DFT results

MGGAC predicts that Re6CoNi (space group P-6m2) has a power reflection coefficient at 589 nm of 65.12 %, an index of refraction n for 589 nm light of 3.518, an absorption index k at 589 nm of 4.464, an index of refraction n for 193 nm light of 1.196 and an absorption index k at 193 nm of 2.933.
DFT-PBEsol predicts that Pd2AgSn (space group Pmmm) has a power reflection coefficient at 589 nm of 61.69 %, an index of refraction n for 589 nm light of 2.409, an absorption index k at 589 nm of 3.678, an index of refraction n for 193 nm light of 1.443 and an absorption index k at 193 nm of 1.749.